## Sr5Pb3 (space group I4/mcm)
HSE06 results
calculated band gap: 0.0 eV

## Mn2Ga2Se5 (space group P-3m1)
r2SCAN+rVV10 results
calculated band gap: 0.2 eV

## Na3Fe7O12 (space group C2/m)
r2SCAN+U results
calculated band gap: 1.9 eV

## RbCaBi (space group P4/nmm)
HSE06 results
calculated band gap: 1.5 eV

## Rb2Mg2AsP (space group P-6m2)
HSE06 results
calculated band gap: 1.4 eV

## KLuSe2 (space group R-3m)
HSE06 results
calculated band gap: 2.9 eV

## PtS2 (space group C2/m)
HSE06 with spin-orbit coupling results
calculated band gap: 0.4 eV
experimental value: PtS2 (P-3m1): band gap 0.95 eV (layer-type structure)

## KH2F2(BF4) (space group C2)
PBE results
calculated band gap: 7.4 eV